Ca3Pt7Al2 (space group C2/m), neutral Ca vacancy (20-fold site), 36-atom cell, from the pure elements
functional: r2SCAN+SOC
remark: doubtful: it includes the strain energy of another functional's geometry
formation energy: 2.61 eV

Y2NiF8 (space group C2/m)
functional: r2SCAN+rVV10
magnetic moment: 0.18 μB/atom

HfTa4C5 (space group I4/m)
functional: SCAN+rVV10
remark: doubtful: it includes the strain energy of another functional's geometry
formation energy: -0.75 eV/atom

Y3RhSi3 (space group P-1), Ge on the Si site (Ge_{Si}) (next to 1 Rh, 1 Si and 7 Y), sublattice concentration 1/12
functional: r2SCAN
ΔE_sub: -0.17 eV

La3Pd (space group Pnma)
functional: r2SCAN+SOC
formation energy: -0.44 eV/atom

CdInSbSe, (11-20)-oriented film, thickness ≈ 9 Å, indices referred to the ordered cell
functional: PBEsol+D3
valence band maximum below the vacuum level: 5.09 eV

sudovikovite (PtSe2), Rh on the Pt site (Rh_{Pt}), sublattice concentration 1/9
functional: r2SCAN-L
average DOS within approximately ±0.4 eV of the Fermi level: 0.192 states/eV per atom

HfNbCSn (space group P-3m1), neutral Hf monovacancy (V_{Hf}), 32-atom supercell
functional: TPSS
average DOS within approximately ±0.4 eV of the Fermi level: 0.379 states/eV per atom

Ba2UCuO6 (space group I4/m), S on the O site (S_{O}) (4-fold site), sublattice concentration 1/18
functional: HSE06
remark: doubtful
computed width of the largest electronic gap close to EF: 2.144 eV
computed highest occupied to lowest unoccupied eigenvalue gap: 2.144 eV
net spin magnetic moment per cell: 1 Bohr magnetons
max. atomic spin moment ms: 0.730 Bohr magnetons

Sr3V2O8 (space group R-3m), Ir substituting for Sr (10-fold site), 1 in 6
functional: HSE06
remark: doubtful: differences from other cells or methods may come from unequal k-meshes, smearings or other settings
max. atomic spin moment ms: 2.014 Bohr magnetons

Ti2Co, (001) film, about 10 Å thick ({100} on the underlying cubic axes), with Nb for the outermost Ti
functional: HSE06
average DOS within approximately ±0.2 eV of the Fermi level: 0.515 states/eV per atom
near-EF spin polarization: -32.44 %
max. atomic spin moment ms: 1.795 Bohr magnetons

Hf5Sn4 (space group P6_3/mcm), Ga on the Sn site (Ga_{Sn}) (8-fold site), sublattice concentration 1/16
functional: PBEsol
average DOS within approximately ±0.4 eV of the Fermi level: 0.536 states/eV per atom

Si2As2O (space group Cmc21)
functional: r2SCAN
average volume per atom: 20.4 A^3/atom

Cd5Zn3S6Te2 (space group R3m)
functional: PBE0
computed width of the largest electronic gap close to EF: 0.946 eV
computed highest occupied to lowest unoccupied eigenvalue gap: 0.946 eV

Y3NiGa3Si2 (space group P-62m), (10-10) surface, 11.8 Å film
functional: r2SCAN
average DOS within approximately ±0.2 eV of the Fermi level: 0.303 states/eV per atom

AuBiAs (space group P2_13)
functional: PBEsol
minimum optical phonon frequency ω_min at the Γ point (imaginary modes negative): 36.00 cm⁻¹